S–Ta pair (neutral atoms, isolated), most stable electronic state found, E = 0 for the dissociated atoms; scalar-relativistic PBE0 (remark: not checked against measurements; lacks spin-orbit coupling, which matters here); interatomic potential at 0.9 Å: 197.5 eV; interatomic potential at 1 Å: 123.9 eV; interatomic potential at 1.1 Å: 78.48 eV; interatomic potential at 1.2 Å: 49.68 eV; interatomic potential at 1.3 Å: 31.00 eV; interatomic potential at 1.4 Å: 17.64 eV
Be–Te pair (neutral atoms, isolated), most stable electronic state found, E = 0 for the dissociated atoms; scalar-relativistic ωB97M-V (remark: not checked against measurements); interatomic potential at 0.9 Å: 67.85 eV; interatomic potential at 1 Å: 45.03 eV; interatomic potential at 1.1 Å: 30.27 eV; interatomic potential at 1.2 Å: 20.13 eV; interatomic potential at 1.3 Å: 12.88 eV; interatomic potential at 1.4 Å: 7.658 eV
Si–I pair (neutral atoms, isolated), most stable electronic state found, E = 0 for the dissociated atoms; scalar-relativistic LDA (remark: not checked against measurements); interatomic potential at 0.25 Å: 7852.4 eV; interatomic potential at 0.3 Å: 5236.7 eV; interatomic potential at 0.35 Å: 3612.2 eV; interatomic potential at 0.4 Å: 2542.0 eV; interatomic potential at 0.45 Å: 1840.5 eV; interatomic potential at 0.5 Å: 1370.8 eV
Sb–Os pair (neutral atoms, isolated), most stable electronic state found, E = 0 for the dissociated atoms; scalar-relativistic PBE0 (remark: not checked against measurements; lacks spin-orbit coupling, which matters here); interatomic potential at 1.8 Å: 5.834 eV; interatomic potential at 2 Å: -0.167 eV; interatomic potential at 2.2 Å: -2.128 eV
S–Cs pair (neutral atoms, isolated), most stable electronic state found, E = 0 for the dissociated atoms; scalar-relativistic ωB97M-V (remark: not checked against measurements); interatomic potential at 1.2 Å: 80.19 eV; interatomic potential at 1.3 Å: 53.97 eV; interatomic potential at 1.4 Å: 35.85 eV; interatomic potential at 1.5 Å: 23.65 eV; interatomic potential at 1.6 Å: 15.47 eV; interatomic potential at 1.8 Å: 6.034 eV
Br–Nb pair (neutral atoms, isolated), most stable electronic state found, E = 0 for the dissociated atoms; scalar-relativistic LDA (remark: not checked against measurements); interatomic potential at 1.3 Å: 48.46 eV; interatomic potential at 1.4 Å: 30.11 eV; interatomic potential at 1.5 Å: 17.96 eV; interatomic potential at 1.6 Å: 9.859 eV; interatomic potential at 1.8 Å: 0.943 eV; interatomic potential at 2 Å: -2.888 eV
C–Nb pair (neutral atoms, isolated), most stable electronic state found, E = 0 for the dissociated atoms; scalar-relativistic Hartree-Fock (remark: not checked against measurements); interatomic potential at 0.4 Å: 996.7 eV; interatomic potential at 0.45 Å: 721.7 eV; interatomic potential at 0.5 Å: 536.2 eV; interatomic potential at 0.6 Å: 311.6 eV; interatomic potential at 0.7 Å: 184.2 eV; interatomic potential at 0.8 Å: 108.2 eV
Na–Cl pair (neutral atoms, isolated), most stable electronic state found, E = 0 for the dissociated atoms; scalar-relativistic Hartree-Fock (remark: not checked against measurements); interatomic potential at 0.4 Å: 910.7 eV; interatomic potential at 0.45 Å: 699.8 eV; interatomic potential at 0.5 Å: 526.9 eV; interatomic potential at 0.6 Å: 294.9 eV; interatomic potential at 0.7 Å: 173.1 eV; interatomic potential at 0.8 Å: 107.5 eV